DFT results

Crystal & System & Functional & Remark & n-type Schottky barrier with polarisation pointing away from the interface [eV] & Electron Schottky barrier height with polarization pointing toward the interface [eV] & Hole barrier Φ_h at the interface with negative bound polarization charge [eV] & Hole barrier height for polarization directed toward the interface [eV] \\
\hline
a shorted capacitor of polar (Pca21) Hf0.5Zr0.5O2 (001) between Ti-ended TiN(111) electrodes & 8 cation planes thick, ordered alloy, rock-salt TiN strained to fit the film, abrupt single-domain model, polarization counted from cubic fluorite, with W in place of all the outermost cations and 1 O added for each outermost cation at its top interface, polarized toward the top interface & RPBE on r2SCAN+rVV10 geometries & the same calculation in HSE06 missed its lab check; sensitive to spin & 0.94 & 2.08 & 3.27 & 2.14 \\